First-principles data

We ran the study of a defect (r2SCAN, against HSE06's band edges) on the H_i defect in alpha-strontium monoaluminate and found that its E_f(defect) at E_F = (E_V + E_C)/2 for the most favorable chemical potentials is 1.05 eV.

We ran HSE06 on o-hafnium dioxide (space group Pca2_1) (remark: with a line 96% as strong at 382 cm⁻¹) and found that its wavenumber of the most intense infrared band (HSE06) is 397 cm^-1.